{"formula": "Hf₄NbZn₃", "sg": "P4/mmm, No. 123", "xc": "r2SCAN", "colour CIELAB (L*)": 78, "colour CIELAB (a*)": -1, "colour CIELAB (b*)": 1, "colour CIELAB (C*)": 1}
{"formula": "Au₅Zn₇", "sg": "C2/m, No. 12", "xc": "r2SCAN", "volume [Å³/atom]": 17}
{"formula": "AuNbPd₄", "sg": "C2/m, No. 12", "xc": "r2SCAN", "mean Bader charge (Nb) [e]": 1.50, "mean Bader charge (Pd) [e]": -0.28, "mean Bader charge (Au) [e]": -0.39}
{"formula": "F₅HRu", "sg": "C2/c, No. 15", "xc": "r2SCAN+rVV10", "quadrupole coupling size (H) [MHz]": 0.060, "highest NQR line (H) [MHz]": 0.050}
{"formula": "Mo₃PdTi₄", "sg": "Pmmm, No. 47", "xc": "r2SCAN", "absorption of a small sphere in water (400 to 700 nm) [μm²/μm³]": 13, "absorption of a small sphere in water (700 to 1350 nm) [μm²/μm³]": 4.2}
{"formula": "Au₄In₂Rb", "sg": "I4/mcm, No. 140", "xc": "r2SCAN", "remark": "metallic, and in good metals electrons carry most of the heat", "bulk over shear modulus": 3.29, "longitudinal sound speed [km/s]": 2.87, "transverse sound speed [km/s]": 1.33, "mean sound speed [km/s]": 1.50, "Debye temperature [K]": 156, "minimum lattice thermal conductivity [W/(m K)]": 0.37}
{"formula": "AuPd₄Sn", "sg": "C2/m, No. 12", "xc": "r2SCAN", "states at the Fermi level per eV per atom of its element (Pd 4d)": 0.32, "states at the Fermi level per eV per atom of its element (Au 5d)": 0.11, "states at the Fermi level per eV per atom of its element (Sn 5s)": 0.13, "states at the Fermi level per eV per atom of its element (Sn 5p)": 0.30}
{"formula": "CuV₉", "sg": "Cmmm, No. 65", "xc": "r2SCAN", "energy of formation [eV/atom]": 0.0}
{"formula": "Br₆RbYZn", "sg": "P312, No. 149", "xc": "r2SCAN+rVV10", "band centre from the valence band top (filled shells, Br 4p) [eV]": -1.12}
{"formula": "Ba₄Bi₃FeO₁₂", "sg": "Im-3m, No. 229", "xc": "r2SCAN+U", "electrons per atom (filled shells, Ba 5p)": 5.9, "band centre from the Fermi level (filled shells, Ba 5p) [eV]": -12.10, "electrons per atom (filled shells, Bi 6s)": 1.2, "band centre from the Fermi level (filled shells, Bi 6s) [eV]": -9.09, "electrons per atom (filled shells, Bi 6p)": 1.1, "band centre from the Fermi level (filled shells, Bi 6p) [eV]": -5.22}
{"formula": "Rh₂SbTi", "sg": "I4/mmm, No. 139", "xc": "r2SCAN", "field gradient Vzz (Sb) [×10²¹ V/m²]": 11.3, "field gradient's asymmetry (Sb)": 0.04, "quadrupole coupling size (Sb) [MHz]": 148, "highest NQR line (Sb) [MHz]": 44.5}
{"formula": "ThAl3", "sg": "P63/mmc", "xc": "r2SCAN", "mean Bader basin volume (Th) [Å³]": 25.6, "mean Bader basin volume (Al) [Å³]": 19.8}